{"compound": "amorphous InGaZnO4", "system": "O atom (bonded to 2 In, 1 Ga and 1 Zn; 2.58 Å from the defect) at an O vacancy (charge 0; the missing O was bonded to 1 In, 2 Ga and 1 Zn; nearest metals In at 1.6 Å, Zn at 2.0 Å, Ga at 2.3 Å, Ga at 2.5 Å and Ga at 2.8 Å)", "method": "r2SCAN", "remark": "such values missed their lab check; a learned potential made the glass", "quadrupole coupling C_Q of ¹⁷O [MHz]": 4.70, "field-gradient asymmetry η": 0.76}
{"compound": "SiBr₂Cl₂ on Si-terminated tetragonal MoSi₂(112)", "method": "RPBE//rev-vdW-DF2", "remark": "the same calculation in rev-vdW-DF2 missed its lab check", "adsorption energy (negative if bound) [eV]": 0.23, "formation energy (against HCl(g), SiH4(g), HBr(g) and H2(g)) [eV]": -2.45}
{"compound": "Sc_Ga–Sc_Ga pair at the 180° (101̄0) domain wall in wurtzite GaN", "system": "zigzag IDB*, q = 0, defect sites (0.333, 0.667, 0) and (-0.333, 0.333, -0.5) in the nonpolar parent cell, 1 defect per 99 Å²", "method": "HSE06 on r2SCAN+rVV10 geometries", "remark": "not checked against measurements", "binding energy to the wall (positive if they attract) [eV]": 0.219, "size of its energy difference between the two domains [eV]": 0.000}
{"compound": "clean (0001) surface of ruthenium", "system": "reaction Hf(NMe2)4 → C8H23HfN4* + H* (by C-H scission; Hf(NMe2)4 = tetrakis(dimethylamido)hafnium) at a full inhibitor layer of acetylacetone (enol) (bound by Hacac → C5H7O2* + ½ H2; 2.5 per nm²), 1.57 nm² supercell, gas pressure 10 Pa", "method": "transition-state theory on r2SCAN+rVV10", "remark": "not checked against measurements; the inhibitors move aside, over an unknown barrier; with estimated vibrations", "log10 of the prefactor of the reaction from the adsorbed state in s⁻¹ (250 °C)": 8.6, "log10 of the rate constant of the reaction from the adsorbed state in s⁻¹ (250 °C)": 0.5}
{"compound": "(101)-oriented α-cristobalite SiO₂ with 4.9 single surface silanol groups per square nanometer", "system": "etch step (*O)3SiCl + HF(g) → (*O)3SiF + HCl(g) (HF replacing Cl), in-plane cell area of 1.63 nm²", "method": "transition-state theory on rev-vdW-DF2//r2SCAN+rVV10", "remark": "r2SCAN+rVV10 missed its lab check on barriers; a higher saddle may lie on the way", "log10 of the rate of crossing the barrier in s⁻¹ (from the gas at 1 Torr, per free site, 25 °C)": -15.6, "log10 of the rate of crossing the barrier in s⁻¹ (from the gas at 1 Torr, per free site, 250 °C)": -7.8, "log10 of the rate of crossing the barrier in s⁻¹ (from the gas at 1 Torr, per free site, 600 °C)": -3.5, "log10 of the rate constant of crossing the barrier in s⁻¹ (from the adsorbed state, 25 °C)": -15.5, "log10 of the rate constant of crossing the barrier in s⁻¹ (from the adsorbed state, 250 °C)": -3.3, "log10 of the rate constant of crossing the barrier in s⁻¹ (from the adsorbed state, 600 °C)": 3.2}
{"compound": "cleavage of hydrogen from surface-bound CH₂CC, with CHCC and H both staying adsorbed, on CoSi₂(111) terminated by silicon", "method": "harmonic transition-state theory on optB88-vdW//rev-vdW-DF2", "remark": "the same calculation in rev-vdW-DF2 missed its lab check on barriers", "log10 of the forward rate constant in s⁻¹ (200 °C)": 2.1, "log10 of the forward rate constant in s⁻¹ (300 °C)": 4.1, "log10 of the forward rate constant in s⁻¹ (400 °C)": 5.4, "log10 of the backward rate constant in s⁻¹ (300 °C, per site at unit coverages)": 7.5}
{"compound": "surface-hydroxylated m-HfO₂(1̄11) (2.3 OH_t and 2.3 OH_br per nm²)", "system": "surface Hf atom (bonded to 6 O, and to O of the adsorbate; 1.6 Å below the adsorbate-free surface's top heavy atom) beside intact adsorbed SiMe3(OEt), adsorbed at an areal density of 0.76/nm²", "method": "PBEsol ΔSCF on r2SCAN+rVV10 geometries", "remark": "its lab check passed, but had no case like this; less sure for a transition metal in a compound", "core-level Hf 4f7/2 binding-energy shift (relative to the substrate's own line) [eV]": 0.30}
{"compound": "tetragonal (P42/nmc) HfO2 with Ca on 6.25% of the cation sites and compensating vacancies on 3.12% of the O sites", "system": "clamped to the polar phase's (001) plane at -2% biaxial strain, in its own lowest orientation, one quasi-random Hf30Ca2O62 cell", "method": "PBEsol", "remark": "not checked against measurements; the tetragonal cell is distorted, and is tetragonal only on average", "mean optical permittivity": 5.03}
{"compound": "the aqueous cleavage of the Ga-O bond of GaF2(H2O)-OGa(OH)2(H2O) (a cluster model of Ga2O3) by H3PO4", "system": "3 further explicit waters, etchant at 1 mol/L, a path on which the metal first binds the new group", "method": "ωB97M-V/C-PCM//B3LYP-D4", "remark": "this method missed its lab check; includes the metal's uptake of water; the metal may hold too few waters; forms with a further bridge, which can be much lower, were left out", "Gibbs energy of the reactant complex relative to the separated reactants (25 °C) [kJ/mol]": -22.0, "Gibbs energy of the first transition state relative to the separated reactants (Ga-O forms, 25 °C) [kJ/mol]": 10.8, "Gibbs energy of the first intermediate relative to the separated reactants (with the bond whole and a new group other than water on the metal, 25 °C) [kJ/mol]": -32.7, "Gibbs energy of the second transition state relative to the separated reactants (3 H transfers, 25 °C) [kJ/mol]": -16.1, "Gibbs energy of the second intermediate relative to the separated reactants (with the bond whole and a new group other than water on the metal, 25 °C) [kJ/mol]": -68.7, "Gibbs energy of the third transition state relative to the separated reactants (Ga-O breaks, 25 °C) [kJ/mol]": -22.0}
{"compound": "CH₃CHCH₃* dissociation into CH₃CCH₃* and H* on the Si-terminated C49-TiSi₂(021) surface (a < c < b)", "method": "optB88-vdW//rev-vdW-DF2", "remark": "not checked against measurements", "reaction energy (each species adsorbed separately) [eV]": 0.61}
{"compound": "vacancy of S beside a vacancy of S in the same plane in free-standing monolayer WSSe (Janus 2H)", "method": "rev-vdW-DF2", "remark": "not checked against measurements", "formation energy when neutral (from α-S) [eV]": 6.36}
{"compound": "the intermediate in the aqueous oxidation of the Si-Sn bond of Si(OH)3-SnH3 (a cluster model of SiGeSn) by HO2⁻", "system": "3 further explicit waters, etchant at 1 mol/L, multistep oxidation; at this point: adduct", "method": "B3LYP-D4/C-PCM", "Si-Sn distance (bond to the leaving group) [Å]": 2.800}
{"compound": "isolated system of one neutral magnesium atom and one neutral tantalum atom", "system": "lowest unrestricted SCF solution located", "method": "scalar-relativistic CCSD(T)", "remark": "unlike r2SCAN's", "net number of unpaired spins (0.3 Å apart)": 1, "net number of unpaired spins (0.6 Å apart)": 1, "net number of unpaired spins (2.4 Å apart)": 3, "net number of unpaired spins (2.6 Å apart)": 3}
{"compound": "hexagonal BN", "system": "Mg at an interstitial site", "method": "DD-RSH-CAM", "remark": "this charge state isn't settled", "distance from the Mg atom to its nearest neighbour, N (charge -1) [Å]": 2.06, "distance from the Mg atom to its nearest neighbour, N (charge -2) [Å]": 2.10}
{"compound": "gaseous NiBr⁺", "system": "triplet, cation of: nickel monobromide", "method": "r2SCAN-D4//ωB97X-D3(BJ)", "remark": "the singlet is spin-contaminated, so the true gap is probably about twice this; a ground state's spin is unsure", "electronic energy of the singlet relative to the triplet [eV]": 0.62}
{"compound": "Ga1 N1", "system": "vacancy-H pair (Va_N–Hᵢ), net magnetization 1 μB (q = +1), 0 μB (q = 0)", "method": "r2SCAN", "remark": "one charge is never the lowest (negative U); such barriers missed their lab check, and real ones can be far lower", "classical capture barrier from the configuration-coordinate curves (electron capture at charge +1) [eV]": 0.01, "Marcus capture barrier (electron capture at charge +1) [eV]": 0.00, "classical capture barrier from the configuration-coordinate curves (hole capture at charge 0) [eV]": 0.11, "Marcus capture barrier (hole capture at charge 0) [eV]": 0.07}
{"compound": "the reaction CH3CHOH* → CH3CHO* + H* on Co(0001)", "method": "r2SCAN+rVV10//rev-vdW-DF2", "remark": "the same calculation in rev-vdW-DF2 missed its lab check", "activation barrier from the adsorbed reactant [eV]": 0.72}
{"compound": "amorphous In-Ga-Zn oxide (In:Ga:Zn = 1:1:2)", "system": "O atom (bonded to 1 In, 1 Ga and 1 Zn; 3.26 Å from the defect) at an O vacancy holding one H (charge +1; as H on metal; the missing O was bonded to 2 Ga and 1 Zn; nearest metals Ga at 1.8 Å, Ga at 2.1 Å, Ga at 3.2 Å, Zn at 3.4 Å and Zn at 3.4 Å)", "method": "r2SCAN", "remark": "not checked against measurements; a learned potential made the glass; includes a lasting rearrangement of the glass; without the cell's charged background, about 0.2 eV higher per unit of positive charge; with the core hole its sign may differ", "initial-state O 1s binding-energy shift (relative to its element's mean in the defect-free film) [eV]": -0.41, "initial-state O 1s binding-energy shift (relative to the same atom without the defect) [eV]": 0.03}
{"compound": "the gas-phase reaction TiCl2(NH2)2 → TiCl(NH2)2 + Cl", "method": "r2SCAN-D4//PBE0-D3(BJ)", "bond dissociation enthalpy at 298 K [kJ/mol]": 436.7}
{"compound": "the gas-phase reaction MoCl3(NMe2)2 → MoCl3(NMe2) + NMe2", "method": "a collision-limit estimate on r2SCAN-D4//PBE0-D3(BJ)", "remark": "not checked against measurements", "log10 of an upper bound on the high-pressure rate constant in s⁻¹ (200 °C)": -1.4, "log10 of an upper bound on the high-pressure rate constant in s⁻¹ (300 °C)": 2.2, "log10 of an upper bound on the high-pressure rate constant in s⁻¹ (400 °C)": 4.8}
{"compound": "WCl5 adsorbed on bare Si(100), with buckled dimers (p(2×2))", "system": "coverage 0.85 per nm², reacted: split into WCl3 (on Si) and 2 × Cl (on Si), 2 W-Cl bonds opened", "method": "rev-vdW-DF2//r2SCAN+rVV10", "remark": "the same calculation in r2SCAN+rVV10 missed its lab check; other products may be lower", "reactive adsorption energy from the gas (negative if exothermic) [eV]": -3.93}
{"compound": "β-Si₃N₄", "system": "Si self-interstitial, charge -2, atom: Si with 2 N at 2.21 to 2.54 Å and 4 Si at 2.37 to 2.61 Å, part of the defect", "method": "HSE06 ΔSCF on r2SCAN geometries", "remark": "such values missed their lab check; the frozen core may make Si's shifts 10 to 20% too large", "core-level Si 2p binding-energy shift (relative to the perfect crystal) [eV]": -5.34}
{"compound": "the gas-phase oxidative addition Mo(CO)5 + CH3OH → MoH(CH3O)(CO)5", "method": "transition-state theory with Eckart tunneling on ωB97M-V//ωB97X-D3(BJ)", "remark": "this method missed its lab check on rates; may be far slower at low pressure", "log10 of the rate constant in cm³ molecule⁻¹ s⁻¹ (100 °C, high-pressure limit)": -27.0, "log10 of the rate constant in cm³ molecule⁻¹ s⁻¹ (200 °C, high-pressure limit)": -24.3, "log10 of the rate constant in cm³ molecule⁻¹ s⁻¹ (300 °C, high-pressure limit)": -22.4, "log10 of the rate constant in cm³ molecule⁻¹ s⁻¹ (400 °C, high-pressure limit)": -21.1}
{"compound": "the gas-phase dissociative ionization e⁻ + Si(GeH3)F3 → SiF3 + GeH3⁺ + 2 e⁻", "method": "B2GP-PLYP-D3(BJ)//ωB97X-D3(BJ)", "remark": "not checked against measurements", "thermochemical threshold energy at 0 K [eV]": 11.30}
{"compound": "P42/nmc tetragonal modification of ZrO₂", "system": "polar-phase (011) in-plane lattice, ε∥ = +3%, this phase in its lowest-energy epitaxial orientation", "method": "r2SCAN+rVV10", "remark": "this method missed its lab check; the tetragonal cell is distorted, and is tetragonal only on average; linear only in small fields", "mean static permittivity (at fixed strain)": 33.5, "static permittivity normal to the film (at fixed strain, with its fourfold axis in the film's plane)": 36.1, "lowest principal static permittivity (at fixed strain)": 18.2, "middle principal static permittivity (at fixed strain)": 36.1, "highest principal static permittivity (at fixed strain)": 46.2}
{"compound": "interstitial O in amorphous In-Ga-O with an In/Ga atomic ratio of 1/2", "system": "at a site where it rests at charge 0 as a peroxide ion, with O bonded to Ga at 1.82 Å, and O bonded to Ga at 1.81 Å, Ga at 2.22 Å", "method": "DD-PBE0", "remark": "a learned potential made the glass; not checked against measurements, and a related check on crystals missed; a single hole may be bound too weakly; one site in one model; includes a lasting rearrangement of the glass; a lower form of another sort isn't counted", "effective correlation energy U [eV]": -1.47}
{"compound": "clean (111) surface of copper", "system": "reaction [C6H13S]* + Ru(tmm)(CO)3 → [C6H13S]Ru(tmm)(CO)2* + CO (Ru(tmm)(CO)3 = tricarbonyl(trimethylenemethane)ruthenium) at a full inhibitor layer of hexanethiol (bound by HexSH → C6H13S* + ½ H2; 6.1 per nm²), supercell area of 1.48 nm²", "method": "optB88-vdW//r2SCAN+rVV10", "remark": "not checked against measurements; a structure isn't fully relaxed; from a constrained structure, not a true saddle; its electronic state is in doubt", "transition-state energy (relative to the separated reactants) [eV]": 9.37, "activation barrier (from the adsorbed state) [eV]": 9.74}
{"compound": "cyclo[C(CHCH₃)CHCHCHCH]* → cyclo[C(CHCH₂)CHCHCHCH]* + H* on Si-terminated IrSi(011) (b < a < c)", "method": "RPBE//rev-vdW-DF2", "remark": "not checked against measurements", "reaction energy (each species adsorbed separately) [eV]": 0.51}
{"compound": "the gas-phase dissociative ionization e⁻ + SiClBr → SiBr⁺ + Cl + 2 e⁻", "method": "r2SCAN-D4//ωB97X-D3(BJ)", "remark": "not checked against measurements", "thermochemical threshold energy at 0 K [eV]": 11.80}
{"compound": "TaOBr + Br⁻ channel of DEA to gaseous TaOBr₂", "method": "B2GP-PLYP-D3(BJ)//ωB97X-D3(BJ)", "remark": "not checked against measurements; a ground state's spin is unsure", "thermochemical threshold energy at 0 K [eV]": 1.43}
{"compound": "TiCl₄ on fluorinated α-Al₂O₃(0001) (5.1 terminal and 5.1 bridging F per nm²)", "system": "not dissociated, surface concentration 0.73E14 cm-2", "method": "HSE06-D3//r2SCAN+rVV10", "remark": "not checked against measurements", "adsorption energy (negative if bound) [eV]": -0.92}
{"compound": "As1 Ga1", "space_group": "#216", "system": "As primary knock-on atom (PKA), single 17.2 eV recoil along [0.32 -0.48 1] in a 144-atom cell at 0 K, 4-fold Ga coordination, launched 26° from the vector to a bonded neighbour, initial line of flight passing 1.1 Å from the Ga atom 2.2 Å ahead", "method": "r2SCAN", "remark": "not checked against measurements", "energy stored in the relaxed damage [eV]": 5.30}